Formula, Space group, Method, Result
UB4, P4/mbm, DFT (r2SCAN), interband imaginary permittivity ε″ at 3 eV 12; interband imaginary permittivity ε″ at 5 eV 8.3
orthorhombic In2MgZr, Cmmm, DFT (r2SCAN), interband imaginary permittivity ε″ at 0.5 eV 29; interband imaginary permittivity ε″ at 0.75 eV 33; interband imaginary permittivity ε″ at 1 eV 35; interband imaginary permittivity ε″ at 1.25 eV 37; interband imaginary permittivity ε″ at 1.5 eV 26; interband imaginary permittivity ε″ at 2 eV 22
AgInGa11, C2/m, DFT (r2SCAN), interband imaginary permittivity ε″ at 0.5 eV 242; interband imaginary permittivity ε″ at 0.75 eV 145; interband imaginary permittivity ε″ at 1 eV 103; interband imaginary permittivity ε″ at 1.25 eV 72; interband imaginary permittivity ε″ at 1.5 eV 50; interband imaginary permittivity ε″ at 2 eV 26
monoclinic Ca8In2Rh, C2/m, DFT (r2SCAN), interband imaginary permittivity ε″ at 0.5 eV 37; interband imaginary permittivity ε″ at 0.75 eV 33; interband imaginary permittivity ε″ at 1 eV 30; interband imaginary permittivity ε″ at 1.25 eV 25; interband imaginary permittivity ε″ at 1.5 eV 21; interband imaginary permittivity ε″ at 2 eV 13
fcc Pr, Fm-3m, DFT (r2SCAN), interband imaginary permittivity ε″ at 0.5 eV 38; interband imaginary permittivity ε″ at 0.75 eV 51; interband imaginary permittivity ε″ at 1 eV 53; interband imaginary permittivity ε″ at 1.25 eV 44; interband imaginary permittivity ε″ at 1.5 eV 27; interband imaginary permittivity ε″ at 2 eV 16
orthorhombic Al2Ba3Ge3, Cmcm, DFT (r2SCAN), interband imaginary permittivity ε″ at 3 eV 20; interband imaginary permittivity ε″ at 5 eV 5.7
tetragonal Fe4Ge, I4/m, DFT (r2SCAN), interband imaginary permittivity ε″ at 0.5 eV 67; interband imaginary permittivity ε″ at 0.75 eV 38; interband imaginary permittivity ε″ at 1 eV 27; interband imaginary permittivity ε″ at 1.25 eV 24; interband imaginary permittivity ε″ at 1.5 eV 22; interband imaginary permittivity ε″ at 2 eV 17
tetragonal AuBaSnZn2, I4mm, DFT (r2SCAN), interband imaginary permittivity ε″ at 0.5 eV 8.4; interband imaginary permittivity ε″ at 0.75 eV 12; interband imaginary permittivity ε″ at 1 eV 21; interband imaginary permittivity ε″ at 1.25 eV 21; interband imaginary permittivity ε″ at 1.5 eV 26; interband imaginary permittivity ε″ at 2 eV 22
orthorhombic AgAu3La2, Imm2, DFT (r2SCAN), interband imaginary permittivity ε″ at 3 eV 4.9; interband imaginary permittivity ε″ at 5 eV 8.1
tetragonal B2Fe5P, I4/mcm, DFT (r2SCAN), interband imaginary permittivity ε″ at 3 eV 12; interband imaginary permittivity ε″ at 5 eV 8.8
CeS, Fm-3m, DFT (r2SCAN), interband imaginary permittivity ε″ at 3 eV 1.8; interband imaginary permittivity ε″ at 5 eV 4.8
rhombohedral Ag12In5Sr2, R-3m, DFT (r2SCAN), interband imaginary permittivity ε″ at 0.5 eV 115; interband imaginary permittivity ε″ at 0.75 eV 92; interband imaginary permittivity ε″ at 1 eV 69; interband imaginary permittivity ε″ at 1.25 eV 39; interband imaginary permittivity ε″ at 1.5 eV 26; interband imaginary permittivity ε″ at 2 eV 11
tetragonal In2TiZr, P4/mmm, DFT (r2SCAN), interband imaginary permittivity ε″ at 3 eV 14; interband imaginary permittivity ε″ at 5 eV 15
monoclinic IrO3Sr, C2/c, DFT (r2SCAN), interband imaginary permittivity ε″ at 0.5 eV 4.0; interband imaginary permittivity ε″ at 0.75 eV 0.16; interband imaginary permittivity ε″ at 1 eV 0.05; interband imaginary permittivity ε″ at 1.25 eV 0.16; interband imaginary permittivity ε″ at 1.5 eV 0.18; interband imaginary permittivity ε″ at 2 eV 0.12
Ba2RhZrO6, Fm-3m, DFT (r2SCAN), interband imaginary permittivity ε″ at 0.5 eV 0.95; interband imaginary permittivity ε″ at 0.75 eV 0.19; interband imaginary permittivity ε″ at 1 eV 0.05; interband imaginary permittivity ε″ at 1.25 eV 0.04; interband imaginary permittivity ε″ at 1.5 eV 0.15; interband imaginary permittivity ε″ at 2 eV 1.4
hexagonal CuIrMg3PtY3, P-6, DFT (r2SCAN), interband imaginary permittivity ε″ at 0.5 eV 85; interband imaginary permittivity ε″ at 0.75 eV 58; interband imaginary permittivity ε″ at 1 eV 42; interband imaginary permittivity ε″ at 1.25 eV 30; interband imaginary permittivity ε″ at 1.5 eV 17; interband imaginary permittivity ε″ at 2 eV 19
orthorhombic In3Nb12Pt, Pmmm, DFT (r2SCAN), interband imaginary permittivity ε″ at 3 eV 19; interband imaginary permittivity ε″ at 5 eV 9.7
orthorhombic Cu5Ge, Cmmm, DFT (r2SCAN), interband imaginary permittivity ε″ at 0.5 eV 105; interband imaginary permittivity ε″ at 0.75 eV 33; interband imaginary permittivity ε″ at 1 eV 18; interband imaginary permittivity ε″ at 1.25 eV 14; interband imaginary permittivity ε″ at 1.5 eV 9.9; interband imaginary permittivity ε″ at 2 eV 8.0
CaLa2ZnN, P4/mmm, r2SCAN+rVV10, interband imaginary permittivity ε″ at 3 eV 6.1; interband imaginary permittivity ε″ at 5 eV 6.2
tetragonal GaRhRuTa, I-4m2, DFT (r2SCAN), interband imaginary permittivity ε″ at 0.5 eV 3.8; interband imaginary permittivity ε″ at 0.75 eV 6.7; interband imaginary permittivity ε″ at 1 eV 9.3; interband imaginary permittivity ε″ at 1.25 eV 12; interband imaginary permittivity ε″ at 1.5 eV 13; interband imaginary permittivity ε″ at 2 eV 20
orthorhombic Ca4GaNi3, Pmm2, DFT (r2SCAN), interband imaginary permittivity ε″ at 0.5 eV 49; interband imaginary permittivity ε″ at 0.75 eV 37; interband imaginary permittivity ε″ at 1 eV 28; interband imaginary permittivity ε″ at 1.25 eV 17; interband imaginary permittivity ε″ at 1.5 eV 19; interband imaginary permittivity ε″ at 2 eV 13
tetragonal BaNi4P4Sc, P4/mmm, DFT (r2SCAN), interband imaginary permittivity ε″ at 3 eV 8.5; interband imaginary permittivity ε″ at 5 eV 7.1
tetragonal GaPd14Sc, P4/mmm, DFT (r2SCAN), interband imaginary permittivity ε″ at 3 eV 12; interband imaginary permittivity ε″ at 5 eV 6.0
tetragonal LaLi6Pd2, P4/mmm, DFT (r2SCAN), interband imaginary permittivity ε″ at 3 eV 4.9; interband imaginary permittivity ε″ at 5 eV 3.9
tetragonal In9Sc2Sr, P4/mmm, DFT (r2SCAN), interband imaginary permittivity ε″ at 0.5 eV 70; interband imaginary permittivity ε″ at 0.75 eV 59; interband imaginary permittivity ε″ at 1 eV 52; interband imaginary permittivity ε″ at 1.25 eV 48; interband imaginary permittivity ε″ at 1.5 eV 40; interband imaginary permittivity ε″ at 2 eV 22
Mg2Pt4Ga3, Cmce, DFT (r2SCAN), interband imaginary permittivity ε″ at 0.5 eV 114; interband imaginary permittivity ε″ at 0.75 eV 72; interband imaginary permittivity ε″ at 1 eV 55; interband imaginary permittivity ε″ at 1.25 eV 36; interband imaginary permittivity ε″ at 1.5 eV 25; interband imaginary permittivity ε″ at 2 eV 14
orthorhombic Ga9Ir2La3, Immm, DFT (r2SCAN), interband imaginary permittivity ε″ at 3 eV 15; interband imaginary permittivity ε″ at 5 eV 11
orthorhombic Al4CoY, Cmcm, DFT (r2SCAN), interband imaginary permittivity ε″ at 3 eV 18; interband imaginary permittivity ε″ at 5 eV 8.9
rhombohedral Ca2S, R-3m, r2SCAN+rVV10, interband imaginary permittivity ε″ at 0.5 eV 29; interband imaginary permittivity ε″ at 0.75 eV 8.9; interband imaginary permittivity ε″ at 1 eV 8.3; interband imaginary permittivity ε″ at 1.25 eV 9.8; interband imaginary permittivity ε″ at 1.5 eV 8.8; interband imaginary permittivity ε″ at 2 eV 2.1
tetragonal Ga3PPt4Sr2, P-4m2, DFT (r2SCAN), interband imaginary permittivity ε″ at 0.5 eV 38; interband imaginary permittivity ε″ at 0.75 eV 42; interband imaginary permittivity ε″ at 1 eV 30; interband imaginary permittivity ε″ at 1.25 eV 32; interband imaginary permittivity ε″ at 1.5 eV 30; interband imaginary permittivity ε″ at 2 eV 16
CoIrAl2, Fm-3m, DFT (r2SCAN), interband imaginary permittivity ε″ at 0.5 eV 31; interband imaginary permittivity ε″ at 0.75 eV 27; interband imaginary permittivity ε″ at 1 eV 24; interband imaginary permittivity ε″ at 1.25 eV 19; interband imaginary permittivity ε″ at 1.5 eV 21; interband imaginary permittivity ε″ at 2 eV 15
orthorhombic PScTa, Pnma, DFT (r2SCAN), interband imaginary permittivity ε″ at 3 eV 12; interband imaginary permittivity ε″ at 5 eV 9.3